β-silicon nitride, Pt-on-Si substitution (Pt_Si)
functional: G0W0@r²SCAN + r²SCAN relaxation energies
remark: spin-orbit coupling matters here, and is left out; less sure for a partly filled d or f shell; an unsure finite-size correction; a charge may not be stable; the host's gap may be too narrow; not converged with the cell's size; not checked against measurements
transition level above valence band (-2/-3): 3.88 eV

HF adsorbed on Si(100)-(2×1), with one Br on each dimer atom, coverage 0.85 per nm², intact
functional: rev-vdW-DF2//r²SCAN+rVV10
remark: not checked against measurements
adsorption energy (negative if bound): -0.16 eV

Al solute at the (10-11)[1-210] STGB in hcp Ru, substitutional at Ru site, 7.6 solute atoms/nm²
functional: DFT-r2SCAN
shortest Al-Ru distance: 2.52 Å
shortest Al-Al distance: 2.70 Å
Bader charge of the Al solute: 2.04 e
expansion normal to the boundary, relative to the clean one: -0.07 Å

Cu(100) (clean surface), ordered monolayer of the phosphonic acid C10H6F17O3P (R-PO(OH)2 → RPO3H* + ½ H2, R = 1H,1H,2H,2H-perfluorodecyl), 3.16 molecules/nm², 1 per cell
functional: r²SCAN+rVV10 on rev-vdW-DF2 geometries
remark: not checked against measurements
reaction energy per molecule (from the uncoated surface and the gas, negative if favourable): -2.62 eV
work function of the uncoated surface: 4.66 eV